Computed values

1. Al₂Cu₂NiRhTa₂ [P-4m2]: PET-OMat-S (machine-learned potential) E_form -0.35 eV per atom
2. TiMgN₂ [Pmmn]: LDA (remark: doubtful) average electron effective mass 0.32 m0
3. In₂MgGeN₄ [I-42m], -1.5% (100) biaxial strain: RS-DDH calculated band-gap energy 2.11 eV
4. InScY₂N₄ [I4/mmm]: PBEsol average electron effective mass 0.14 m0
5. ZnAu₂Pd [P4mm]: LDA electronic density of states near the Fermi level (within about 0.2 eV) 0.308 states/eV per atom, ⟨vF⟩ 9.100 10⁵ m/s
6. Bi₂SnPd [Cmmm]: r2SCAN+SOC electronic density of states near the Fermi level (within about 0.2 eV) 0.542 states/eV per atom
7. Rb4GaBr5 [I4]: PET-OMat-S (machine-learned potential) shear modulus (VRH average) 5.79 GPa, modulus of elasticity (Hill average) 14.86 GPa, elastic stiffness c11 23.98 GPa, elastic stiffness c12 6.83 GPa, elastic stiffness c13 4.24 GPa, elastic stiffness c33 24.32 GPa
8. AlSb [P63/mmc], +1% biaxial strain in the (0001) plane: WC calculated band-gap energy 0.00 eV [measured: unstrained AlSb (F-43m): band gap = 1.63 eV (300 K, bulk)]
9. Eu₂O₂Se [P-3m1]: r2SCAN V/N 18.6 A^3/atom
10. In5Al2Sb7 [I-4m2]: PET-OMat-S (machine-learned potential) shear modulus (VRH average) 19.67 GPa, modulus of elasticity (Hill average) 50.66 GPa, elastic stiffness c11 69.82 GPa, elastic stiffness c12 17.74 GPa, elastic stiffness c13 31.40 GPa, elastic stiffness c33 57.22 GPa
11. AlAgTaTi [Pmmm], using the TiTaRuAl cell parameters: HSE06 calculated band-gap energy 0.00 eV
12. NbScS₄ [P2/c]: optB88-vdW V/N 21.0 A^3/atom